Compound & Case & Functional & Remark & Impurity segregation energy at the most favourable site with respect to a substitutional lattice site in bulk NiSi2 (negative = exothermic) [eV] \\
\hline
Cl substituting for Si at the coincidence NiSi2–TiN interface (Si-terminated NiSi2(111), N-terminated TiN(111)) & Γ = 1/0.88 atoms/nm², 7:12 interface supercell, twisted by 10.9°, TiN lattice strained -2.8% and -2.8% & DFT-r2SCAN & not checked against measurements; an idealized interface, with no sites tried inside the TiN; the solute relaxes over 1 Å off that site & -1.65 \\